1. bare Mo(110) surface, MoOCl4 adsorbed on a full inhibitor layer of butylphosphonic acid (bound by BuPO3H2 → PC4H10O3* + ½ H2; 5.9 per nm²), less one molecule per cell,, surface cell area 1.54 nm²: transition-state theory on r2SCAN+rVV10 (remark: not checked against measurements; each molecule is taken to wait as the bound ion; the adsorbed precursor is ionized, so this holds only at about one per cell; the reference layer relaxed to a lower form; with estimated vibrations) Arrhenius activation energy of molecular desorption (400 °C) 2.51 eV, log10 of the prefactor of molecular desorption in s⁻¹ (400 °C) 16.6, log10 of the rate constant of molecular desorption in s⁻¹ (250 °C) -7.6, log10 of the rate constant of molecular desorption in s⁻¹ (400 °C) -2.2, log10 of the rate constant of molecular desorption in s⁻¹ (550 °C) 1.2
2. bare Cu(111) surface, acetylacetone (enol) adsorbed, surface cell area 0.88 nm²: transition-state theory on r2SCAN+rVV10 Arrhenius activation energy of molecular desorption (250 °C) 0.72 eV, log10 of the prefactor of molecular desorption in s⁻¹ (250 °C) 16.5, log10 of the rate constant of molecular desorption in s⁻¹ (150 °C) 7.9, log10 of the rate constant of molecular desorption in s⁻¹ (250 °C) 9.5, log10 of the rate constant of molecular desorption in s⁻¹ (350 °C) 10.6, log10 of the rate constant of molecular desorption in s⁻¹ (450 °C) 11.4
3. TiN(111) with a full monolayer of O at the next-layer N lattice sites and 1/3 ML H bonded to O, isopropoxodimethylaluminium adsorbed, surface cell area 0.93 nm²: transition-state theory on rev-vdW-DF2//r2SCAN+rVV10 (remark: not checked against measurements) Arrhenius activation energy of molecular desorption (250 °C) 0.51 eV, log10 of the rate constant of molecular desorption in s⁻¹ (150 °C) 11.8, log10 of the rate constant of molecular desorption in s⁻¹ (250 °C) 13.0
4. amorphous SiO2 with 4.1 OH per nm², MoO2Cl2 adsorbed on a full inhibitor layer of trimethoxy(propyl)silane (bound by Si(nPr)(OMe)3 + H* → SiC5H13O2* + CH4O; 2.8 per nm²), less one molecule per cell,, 1.45 nm² cell: transition-state theory on HSE06-D3(BJ)//r2SCAN+rVV10 (remark: not checked against measurements; one patch of a glass that a learned potential made; the slab has a lower form; with estimated vibrations) Arrhenius activation energy of molecular desorption (400 °C) 0.88 eV, log10 of the rate constant of molecular desorption in s⁻¹ (250 °C) 9.1, log10 of the rate constant of molecular desorption in s⁻¹ (400 °C) 11.0, log10 of the rate constant of molecular desorption in s⁻¹ (550 °C) 12.2